DFT results

aluminum nitride (AlN), S-on-N substitution next to a vacant Al site, M_tot = 3 μ_B at q = +1, M_tot = 2 μ_B at q = 0 | r²SCAN (remark: the spin is unsure; this method missed its lab check) | E(+/0) - E_VBM: 1.07 eV | E_CBM - E(+/0): 3.84 eV